At the GW (G0W0@PBE) level, trigonal MgBe$_3$O$_4$ (P3m1, trigonal) shows a calculated lowest direct band-gap energy E$_{dir}$ of 7.242 eV.

At the rSCAN level, tetragonal TaPdGe (P4/nmm, tetragonal) shows a density of states N(E) averaged over approximately E$_F$ ± 0.2 eV of 0.620 states/eV per atom.